At the LDA level, CsK2CdF5 in Immm (remark: doubtful) shows a hole mass (harmonic mean over directions) of 1.898 m_e.
According to LDA, a sheet of Ga4TeSeS2 has a hole mass (harmonic mean over directions) of 0.220 m_e.
According to LDA, ordered MoS0.5Te1.25Se0.25 in Pm has a hole mass (harmonic mean over directions) of 1.493 m_e.
At the PBEsol level, ordered AgGaSe0.5Te1.5 in C2 (remark: doubtful: the gap is so narrow that the bands may be inverted) shows a hole mass (harmonic mean over directions) of 0.075 m_e.
According to PBEsol, ordered Li2SiSe2.5S0.5 in Cm has a hole mass (harmonic mean over directions) of 1.031 m_e, a shear modulus (Hill average) of 12.40 GPa, a Young's modulus (Hill average) of 33.06 GPa, a highest zone-centre vibration of the computed cell of 469.0 cm⁻¹, an energy of mixing from Li2SiS3 and Li2SiSe3 in the Cmc21 structure of 5.043 meV/atom and a Poisson's ratio (Hill average) of 0.333.
According to r²SCAN+rVV10, YCuO3 in Pbcm has a hole mass (harmonic mean over directions) of 1.248 m_e.
According to rVV10, YSc2H3I6 in Cm (remark: doubtful: the k-points may have missed a band edge, or a crossing of bands) has a hole mass (harmonic mean over directions) of 1.669 m_e.
At the rVV10 level, ordered HfS1.6Se0.4 in C2/m shows a hole mass (harmonic mean over directions) of 0.708 m_e, a shear modulus (Hill average) of 24.70 GPa, a Young's modulus (Hill average) of 60.92 GPa and a Poisson's ratio (Hill average) of 0.233.
At the LDA level, SrCaAg2O4 in P-1 shows a hole mass (harmonic mean over directions) of 0.707 m_e.
At the WC level, RbKCdO2 in I4mm shows a hole mass (harmonic mean over directions) of 2.172 m_e.
According to PBEsol, HfTi2SiO8 in Cmm2 has a hole mass (harmonic mean over directions) of 2.235 m_e.
According to PBEsol, K3Au3As2 in R-3m has a hole mass (harmonic mean over directions) of 0.352 m_e, a shear modulus (Hill average) of 10.53 GPa, a Young's modulus (Hill average) of 27.90 GPa, an elastic constant C11 of 41.76 GPa, an elastic constant C12 of 13.22 GPa and an elastic constant C13 of 19.65 GPa.
According to r²SCAN+rVV10, TlCuBiCl6 in C2 has a hole mass (harmonic mean over directions) of 1.649 m_e and a largest spin moment on one atom of 0.578 μB.
At the mBEEF level, MgTaVO6 in Cm (remark: doubtful) shows a hole mass (harmonic mean over directions) of 2.189 m_e.
According to r2SCAN, Ca6SeS5 in C2/m has a hole mass (harmonic mean over directions) of 0.509 m_e, a shear modulus (Hill average) of 41.75 GPa, a Young's modulus (Hill average) of 101.5 GPa, a Poisson's ratio (Hill average) of 0.216, a longitudinal speed of sound in a polycrystal of 6.416 km/s and a transverse speed of sound in a polycrystal of 3.861 km/s.
At the r2SCAN level, K2Cu2Si3C in I4mm shows a hole mass (harmonic mean over directions) of 0.685 m_e.
According to r²SCAN+D3(BJ)-ATM, a two-dimensional (2D) nanosheet of ZrPtSSe3 in Pm (2-layer-thick film) (remark: doubtful) has a hole mass (harmonic mean over directions) of 0.575 m_e.
At the PBEsol level, ordered Mg0.5Zn0.5Te0.125S0.125Se0.75 in Cm shows a hole mass (harmonic mean over directions) of 0.344 m_e and an energy of mixing from Mg2Zn2SSe3 and Mg2Zn2TeSe3 in the R3m structure of -1.328 meV/atom.
According to BEEF-vdW, ordered Cd0.8Zn0.2Se0.4Te0.6 in Imm2 has a hole mass (harmonic mean over directions) of 0.182 m_e.
At the BEEF-vdW level, a two-dimensional (2D) nanosheet of HfSeHBr in R3m (2-layer-thick film) shows a hole mass (harmonic mean over directions) of 0.576 m_e.
At the LDA level, ordered W0.5Mo0.5S1.5Se0.5 in P2/m shows a hole mass (harmonic mean over directions) of 0.832 m_e.
According to LDA, NaTaN2 in I-42d (remark: doubtful) has a hole mass (harmonic mean over directions) of 1.285 m_e.
According to r2SCAN, BeCd3Te3Se in R3m has a hole mass (harmonic mean over directions) of 0.372 m_e, a shear modulus (Hill average) of 18.57 GPa, a Young's modulus (Hill average) of 49.27 GPa, an energy of mixing from BeCd3Se4 and BeCd3Te4 in the P-43m structure of 12.76 meV/atom, a Poisson's ratio (Hill average) of 0.326 and a longitudinal speed of sound in a polycrystal of 3.596 km/s.
According to PBEsol, Li2ZnGeS4 in Fmm2 (remark: doubtful: it relaxed to a cell whose proportions differ from the given one's by over 8%) has a hole mass (harmonic mean over directions) of 1.298 m_e.